CaYIrO6 (P-31c)
functional: r²SCAN
volume: 13.7 Å³/atom

Zr2TiNi3PdAs4 (Pm)
functional: r²SCAN
resistivity times mean free path along worst axis: 211 ×10⁻¹⁶ Ω m²

NaPuS2 (R-3m)
functional: r²SCAN
electron mass (in the ab plane): 7.7 m_e

Zr4TiBi (C2/c)
functional: r²SCAN
states at the Fermi level per eV per atom of its element (Zr 4d): 1.06
states at the Fermi level per eV per atom of its element (Ti 3d): 0.73
states at the Fermi level per eV per atom of its element (Bi 6s): 0.012
states at the Fermi level per eV per atom of its element (Bi 6p): 0.26